With HSE, we obtain for ordered Cs$_{0.5}$Na$_{0.5}$MgSb [C2/m, No. 12] a calculated band gap of 1.47 eV.
Calculations on Mo3WSeS7 [Cm] with PBEsol+DMFT yield a calculated band gap of 0.90 eV.
With HISS, we obtain for a (0001)-cut slab of Zr$_{3}$In (thickness ≈ 10 Å, Al substituted for the outermost In) a calculated band gap of 0.00 eV.
With HSE12s, we obtain for the (001) surface of Ta$_{5}$Ru$_{6}$Pt [Immm, No. 71] (t$_{film}$ = 12.7 Å) a calculated band gap of 0.00 eV.
Calculations on In$_{4}$SnTe$_{5}$ [I4/mmm, No. 139] with HSE yield a calculated band gap of 0.00 eV.
Calculations on the (010) surface of ordered GeSe$_{0.25}$Te$_{0.75}$ [P2/c, No. 13] (t$_{film}$ = 16.5 Å) with HSE yield a calculated band gap of 0.78 eV.
Calculations on a (100) film of Y2HfGa2 (about 14 Å thick (on the ordered crystal's own axes)) with HSE yield a calculated band gap of 0.00 eV.
With GW (G₀W₀@r2SCAN), we obtain for the (110) surface of half-Heusler VRuSb (t$_{film}$ = 8.4 Å) a calculated band gap of 0.33 eV.